DFT results

crystal, theory, remark, 0 K thermochemical threshold energy [eV]
gas-phase dissociative electron attachment e⁻ + MoOCl(NMe2) → MoOCl⁻ + NMe2, PBE0-D3(BJ)//ωB97X-D3(BJ), not checked against measurements; a ground state's spin is unsure, 1.98
gas-phase DEA pathway of BCl₂(NH₂) with BCl₂⁻ as the ionic fragment and NH₂ as the neutral fragment, ωB97M-V//ωB97X-D3(BJ), not checked against measurements, 4.44